* zinc-blende boron nitride, N_i center, charge 0, spin 1/2, about D2 symmetry, nucleus: B with 4 N at 1.44 to 1.60 Å, 1.44 Å from the atom with the most spin, mean of 4 alike: hybrid DFT (HSE06) (remark: in a test radical the isotropic part was over 25% off the all-electron value) principal ¹¹B hyperfine coupling constant of smallest magnitude 7.17 MHz, intermediate-magnitude principal value of the ¹¹B hyperfine tensor 7.59 MHz, largest-magnitude principal value of the ¹¹B hyperfine tensor 22.1 MHz, part of the ¹¹B hyperfine constant a_iso due to core-electron spin polarization -1.14 MHz